First-principles data

With PBEsol+DMFT, we obtain for hexagonal FeGe [P6/mmm] a largest local d moment surviving at long times in the paramagnet of 1.026 μB, a largest instantaneous d-shell magnetic moment of 1.919 μB and a m*/m_band of 2.566.